Computed values

second intermediate in the aqueous oxidation of the Si-Sb bond of SiH2(OH)-SbH2 (a cluster model of antimony-doped silicon) by H2O2 with F⁻, 3 further explicit waters, etchant at 1 mol/L, its parts already together, multistep oxidation; at this point: with the bond broken and a new group on the center | B3LYP-D4/C-PCM | silicon–antimony separation along the bond to the leaving group: 4.092 angstrom
intermediate in the aqueous oxidation of the Si-Sb bond of SiF3-SbH2 (a cluster model of antimony-doped silicon) by peracetic acid, 3 further explicit waters, etchant at 1 mol/L, multistep oxidation; at this point: adduct | B3LYP-D4/C-PCM | silicon–antimony separation along the bond to the leaving group: 2.623 angstrom | length of the new Si-O bond: 1.803 angstrom | angle of the new bond relative to the bond to the leaving group: 85 deg